According to optB88-vdW//r2SCAN+rVV10, the reaction Co(C5H5)* + H2 → CoH* + CpH on amorphous HfO₂ surface with an OH density of 6.7 nm⁻² and chemisorbed O-Co(C₅H₅)* formed when cobaltocene reacts at O-H* and releases CpH (1.19 nm² surface unit cell) (remark: not checked against measurements; one patch of a glass that a learned potential made; the precursor's own reaction is doubtful; the reference surface relaxed to a lower form) has a reaction energy before product desorption, relative to the separated reactants of 0.56 eV, a reaction energy to the fully separated products, referenced to the separated reactants of 2.38 eV and a product desorption energy of 1.82 eV.